Computed values

## GaMnV (I4mm), uniaxial [001] strain of +0.75%
HSE06 hybrid DFT results
electronic density of states near the Fermi level (within about 0.2 eV): 0.554 states/eV per atom
average vF: 4.232 10⁵ m/s
E(ε) − E(0): 0.465 meV/atom
uniaxial stress (+ tensile, − compressive): 1.369 GPa

## Ca3PBr3 (Pm-3m), ε = -1.5% along [001], all other strain components zero
DFT-LDA results
remark: doubtful
average ε∞: 5.586
orientationally averaged refractive index in the long-wavelength limit: 2.363

## CsCa2TaO5 (Immm)
CAM-B3LYP results
elastic Debye temperature θD: 436.0 K

## In2RbClBr2 (I4/mmm)
DFT (PBEsol) results
remark: without LO-TO splitting
highest-frequency Γ mode without LO–TO splitting: 122 1/cm